Formula & Case & Functional & Reacting C-H distance at the transition state [Å] & Reacting H-Ru distance at the transition state [Å] & Reacting C-Ru distance at the transition state [Å] \\
\hline
bare Ru(0001) & reaction Hf(OtBu)4 → C16H35HfO4* + H* (by C-H scission; Hf(OtBu)4 = tetrakis(tert-butoxo)hafnium) at a full inhibitor layer of butanal (bound by butanal → C4H7O* + ½ H2; 3.8 per nm²), less one molecule per cell,, 1.57 nm² cell & r²SCAN+rVV10 & 1.55 & 1.62 & 2.24 \\